Calculated properties

Compound	Symmetry	System	Method	Result
Zn<sub>3</sub>S<sub>2</sub>Se	P-4m2, #115	Br<sub>S</sub> center (site 2 of 2), 1 of 16 replaced	DFT (PBEsol)	energy of substitution 1.87 eV
Pd<sub>5</sub>SnSe<sub>2</sub> (palladium tin selenide)	I4/mmm, #139	sheet, 1-layer	DFT-LDA	vacuum work function 5.01 eV